{"formula": "Ge2 O6 Sn1", "sg": "C2/c, no. 15", "case": "(11-1) surface plane", "xc": "DFT-r2SCAN", "surface energy per unit area [J m-2]": 0.91}
{"formula": "Al4 O7 Sr1", "sg": "Pnma, no. 62", "xc": "DFT-r2SCAN", "phonon mean free path at which the normalized cumulative κ_L reaches 0.5 (BTE with r2SCAN, T = 300 K) [nm]": 3.2, "proportion of heat-carrying phonon scattering due to four-phonon interactions in an r2SCAN BTE calculation at 300 K [%]": 9.4}
{"formula": "Fe5Ir3", "sg": "R-3m", "case": "(10-14) surface", "xc": "r2SCAN+rVV10", "surface energy per unit area [J m-2]": 2.72}
{"formula": "Hf4 N5 Sc1", "sg": "R-3m, no. 166", "xc": "DFT-r2SCAN", "shear modulus G [GPa]": 171, "E-modulus [GPa]": 423}
{"formula": "Pd5SbP", "sg": "P4/mmm", "xc": "r2SCAN, for the best-conducting or the mean polarisation", "remark": "above a zero of ε1 at 1.43 eV that is too damped to count", "lowest plasmon energy for the most conductive or the average polarisation [eV]": 16.72}
{"formula": "Ag1 Al3 As2 Se2", "sg": "P-4m2, no. 115", "xc": "an optimally tuned hybrid with spin-orbit coupling", "theoretical bandgap energy [eV]": 2.53}
{"formula": "Al1 La3 O1", "sg": "Pm-3m, no. 221", "xc": "Meep, on r2SCAN", "ER of the wire-grid polarizer (WGP) at 365 nm [dB]": 15.6, "WGP transmission T (λ = 365 nm) [%]": 60}
{"formula": "HoMn2Ge2", "sg": "I4/mmm", "xc": "DFT-r2SCAN", "atomic volume [Å³ per atom]": 17.9}
{"formula": "Ge1 Pb1 Te2", "sg": "Pm, no. 6", "xc": "r2SCAN+rVV10", "atomic volume [Å³ per atom]": 32.0}
{"formula": "Cu5 Ga3 Sc2", "sg": "Cmc21, no. 36", "case": "(061) surface plane", "xc": "DFT-r2SCAN", "surface energy per unit area [J m-2]": 1.54}
{"formula": "Ag1 In1 S4 Si1", "sg": "I-4, no. 82", "xc": "DFT-r2SCAN", "high-frequency dielectric constant ε_∞ (r2SCAN)": 5.49}
{"formula": "Mg2 O5 Te1", "sg": "C2/c, no. 15", "case": "temperature: 300, mass of: Mg, mass: 65.4", "xc": "Boltzmann equation in PET-MAD, on a structure that the potential relaxed and DFT didn't, with Mg's mass set to 65.4", "proportion of lattice thermal conductivity due to intermode tunnelling at 300 K (Boltzmann transport, ML interatomic potential, modified mass for one element) [%]": 4.49, "Γ_4ph/Γ_total of heat-carrying modes (300 K, MLIP-based BTE, modified mass for one element) [%]": 5.3, "mean free path above which phonons carry half of the heat at 300 K (Boltzmann transport equation, machine-learned potential, altered mass for one element) [nm]": 43.2, "κ_L along a at 300 K (MLIP + BTE, one element's mass changed) [W/(m K)]": 7.37, "b-axis lattice thermal conductivity κ_lat at 300 K with mass substitution on one element (machine-learned interatomic potential, phonon BTE) [W/(m K)]": 7.34, "c-axis κ_L at 300 K (MLIP, phonon BTE, one element's mass modified) [W/(m K)]": 9.17}
{"formula": "Ca1 Ge4 O12 Y2", "sg": "Cmme, no. 67", "case": "(041) surface plane", "xc": "DFT-r2SCAN", "surface energy per unit area [J m-2]": 1.26}
{"formula": "Se2 Y1", "sg": "C2/m, no. 12", "xc": "DFT-r2SCAN", "magnetization M [μB/atom]": 0.00}
{"formula": "zircon-type ScVO4", "sg": "I41/amd", "xc": "Boltzmann equation in r2SCAN", "relative coherence contribution to the lattice thermal conductivity at 300 K (BTE, r2SCAN) [%]": 19.40, "max-to-min anisotropy ratio of the phonon thermal conductivity at 300 K from r²SCAN BTE calculations": 1.04, "lowest principal lattice thermal conductivity at 300 K from the phonon Boltzmann equation with r2SCAN force constants [W/(m K)]": 3.79, "mean relative phonon linewidth at 300 K (r2SCAN) [%]": 4.0, "isotropic average of the lattice thermal conductivity tensor at 300 K (Boltzmann transport, r2SCAN meta-GGA) [W/(m K)]": 3.90}
{"formula": "Fe2Ni5Ga", "sg": "Fmmm", "xc": "DFT-r2SCAN", "largest atom-resolved magnetic moment [μ_B]": 3.03, "saturation magnetisation μ_0M_s [T]": 1.09, "unsigned degree of spin polarisation at E_F [%]": 46, "energy of the lowest non-ferromagnetic order relative to the ferromagnetic state [meV per magnetic atom]": 21}
{"formula": "Nb3 Se2", "sg": "I4/mmm, no. 139", "xc": "rev-vdW-DF2", "volumetric mass density [g/cm^3]": 7.45, "formation energy with respect to competing phases [meV atom⁻¹]": 23, "D(E_F) [per eV per atom]": 0.40}
{"formula": "F1 Sb1 Se2 Sr1", "sg": "P4/nmm, no. 129", "xc": "rev-vdW-DF2", "heat of formation [eV per atom]": -1.78}
{"formula": "Cd1 Se2 Zn1", "sg": "P-4m2, no. 115", "xc": "r2SCAN+rVV10", "shear modulus G [GPa]": 20, "E-modulus [GPa]": 55}
{"formula": "C2 Te1 Th2", "sg": "C2/c, no. 15", "xc": "DFT-r2SCAN", "magnetization M [μB/atom]": 0.00}
{"formula": "N4 Ti3 Zr1", "sg": "Cmmm, no. 65", "xc": "r2SCAN, from the Fermi surface", "average plasma frequency [eV]": 7.10}
{"formula": "O2 Pb1 Sr1", "sg": "P21/m, no. 11", "xc": "DFT-HSE06", "theoretical direct gap E_g^dir [eV]": 3.32}
{"formula": "Cr1 Ni6 Sn1", "sg": "P4/mmm, no. 123", "xc": "DFT-r2SCAN", "atomic volume [Å³ per atom]": 11.7}
{"formula": "V6Mo5Rh", "sg": "Immm", "xc": "DFT-r2SCAN", "ρ(300 K) for 8 nm × 8 nm wire (r2SCAN, SOC-corrected where applicable) [micro-ohm cm]": 20.0, "Drude momentum relaxation time of electrons at 300 K in r2SCAN, with any spin-orbit coupling correction included [fs]": 14.9, "r2SCAN Ziman electron-phonon resistivity at 77 K, SOC-corrected where applicable [micro-ohm cm]": 1.00, "Drude plasma frequency from r2SCAN, SOC-corrected where applicable [eV]": 5.53, "temperature coefficient of the phonon-limited resistivity at 300 K (r2SCAN, with any spin-orbit correction) [% per K]": 0.394, "ρ_max/ρ_min over crystal directions": 1.19}